Simulation summary

1. LiLaRu2O6 (P4/mmm, No. 123), at 5 GPa: PBE density of states within about 0.2 eV of the Fermi level 0.686 states/eV per atom
2. Sr2RuNbO6 (I4/m, No. 87), -1.6% biaxial strain in the (001) plane: r2SCAN density of states within about 0.2 eV of the Fermi level 0.256 states/eV per atom, spin polarisation near the Fermi level -99.69 %, largest spin moment on one atom 0.799 μB, energy relative to the unstrained cell 6.965 meV/atom, mean in-plane stress, positive in tension -5.415 GPa